First-principles data

| formula | symmetry | theory | magnetic moment per atom [μB/atom] |
|---|---|---|---|
| Sn4Sr3Sb | Cmc21, no. 36 | r2SCAN+rVV10 | 0.0 |
| Al16C8SeS7 | I-4, no. 82 | r2SCANh | 0.0 |
| KBiMgCl6 | P-31c | r2SCAN+rVV10 | 0.0 |
| trechmannite (AgAsS2) | - | r2SCAN | 0.0 |